DFT results

- amorphous In-Ga mixed oxide with a molar In-to-Ga ratio of 3:1, In atom (bonded to 5 O; to 6 O without the defect; 2.23 Å from the defect) at an O vacancy (charge 0; the missing O was bonded to 4 In; nearest metals In at 1.7 Å, In at 2.2 Å, In at 2.4 Å, In at 2.8 Å and In at 3.3 Å): r2SCAN (remark: such values missed their lab check, which had only other elements; a learned potential made the glass; it may ionize in a larger cell) C_Q (e²qQ/h) of ¹¹⁵In 182 MHz, asymmetry parameter η of the electric field gradient tensor 0.66
- protolysis reaction RuCl₄(g) + (CH₃)₂NNH₂(g) → Ru(CH₃N(CH₃)NH)Cl₃(g) + HCl(g): PBE0-D3(BJ)//ωB97X-D3(BJ) (remark: the same calculation in ωB97M-V missed its lab check on activation energies; the saddle lies below the separated products; a ground state's spin is unsure) 298 K activation enthalpy for the singlet channel measured from the separated-reactant asymptote -68.6 kJ mol⁻¹
- diamond cubic Si in Fd3̄m, cubic, (Liᵢ + Au_Si) complex, net magnetization 2 μB (q = 0), 1 μB (q = -1): r2SCAN (remark: the spin is unsure; other motions may carry the capture; the carrier moves to other atoms on the way, and a lower barrier may exist; such barriers missed their lab check, and real ones can be far lower) activation barrier for capture of an electron at charge 0, Marcus model 0.08 eV
- TiO2 in I41/amd, anatase structure, in shear on (010) along [100], other stresses relaxed: RPBE shear stress based on instantaneous area at a shear strain γ of 1.4% 0.83 GPa, shear stress based on instantaneous area at a shear strain γ of 3.5% 2.07 GPa, shear stress based on instantaneous area at a shear strain γ of 7% 4.14 GPa, shear stress based on instantaneous area at a shear strain γ of 10.5% 6.22 GPa, shear stress based on instantaneous area at a shear strain γ of 14% 8.29 GPa
- gaseous VO(OEt)3⁺, doublet, cation of: triethoxooxovanadium: ωB97X-D3(BJ) lowest Hirshfeld spin population on one ethoxo ligand 0.00, highest Hirshfeld spin population on one ethoxo ligand 0.95
- 4H-SiC, (Ga_Si + Ga_Si) complex, 4H polytype, charge -1, spin 1/2, on the hexagonal site of Si and the hexagonal site of Si, about Cs symmetry, nucleus: Ga with 4 C at 1.98 to 2.03 Å, part of the defect, 2.01 Å from the atom with the most spin, mean of 2 alike: PBEsol on HSE06 geometries CQ(⁶⁹Ga) 21.1 MHz, Voronoi atomic spin population ρ 0.027 electrons
- TiSi2 in Fddd, free-standing 1.28 nm diameter [001] nanowire, with a the shortest axis and c the longest, 78 atoms per repeat, as Ti26Si52: r2SCAN (remark: partly reconstructed from the ideal cut; magnetic here, unlike the bulk, perhaps spuriously; functionals differ widely on its moments) density of states at the Fermi level 0.245 states/(eV atom)
- the reaction Cu(hfac)(cod)(g) + 3/2 Al(CH3)2Cl(g) + 7/3 H2(g) → CuAl(s) + 1/2 AlCl3(g) + cod(g) + 7/3 C2H2(g) + 2 CO(g) + 4/3 CH3(g) + 6 HF(g), cod: 1,5-cyclooctadiene, hfac: hexafluoroacetylacetonate: ωB97M(2) with measured sublimation enthalpies and rev-vdW-DF2's formation energy of the solid (remark: the same calculation in ωB97M-V missed its lab check) ΔrH(298 K) 6.17 eV
- amorphous Ga-Zn mixed oxide with a molar Ga-to-Zn ratio of 1:2, O atom (bonded to 2 Ga and 1 Zn; 3.74 Å from the defect) at an O vacancy with one H 2.4 Å away (charge -1; as H on metal; the missing O was bonded to 1 Ga and 3 Zn; the metals nearest to the vacant site are Zn at 1.6 Å, Ga at 1.8 Å, Zn at 2.0 Å, Zn at 2.5 Å and Zn at 3.5 Å): LAK on r2SCAN geometries (remark: such values missed their lab check; a learned potential made the glass; metals trap two of the electrons, and in HSE06 such forms are almost never as stable as charge +1) nuclear quadrupole coupling constant C_Q of ¹⁷O 4.75 MHz
- SiH3SiH2 adsorbed on Ni-terminated δ-Ni2Si(100) (axes b < a < c) precovered with 22.9 Ni per nm², 1.05 nm² cell: RPBE//rev-vdW-DF2 (remark: the same calculation in rev-vdW-DF2 missed its lab check on clean surfaces; a pose with a barely broken bond is lower; an adsorbed state may be short-lived; a bond is so stretched that an adsorbate may be little more than its pieces) coverage-induced change in adsorption energy from the clean surface (positive if weaker) -0.03 eV
- In-Ga-Zn oxide (amorphous, 1:2:1 metal atomic ratio), In atom (bonded to 5 O at 2.11 to 2.34 Å), defect-free quenched configuration #6: LAK on r2SCAN geometries (remark: such values missed their lab check, which had only other elements; a learned potential made the glass) C_Q (e²qQ/h) of ¹¹⁵In 195 MHz
- the reaction Rh(C2H4)2(acac)* → Rh(C2H4)2* + acac* on Rh(211) precovered with 7.3 CO per nm², 1.78 nm² cell, acac: acetylacetonate: harmonic transition-state theory on RPBE//rev-vdW-DF2 (remark: the barrier may be far too high, as the path may not begin at the reactant's lowest pose; a lower path may have been missed; may be too fast, as any rise to the separated fragments isn't counted) base-10 logarithm of the reaction probability per incident gas molecule at 300 °C, if not blocked by the layer -33.2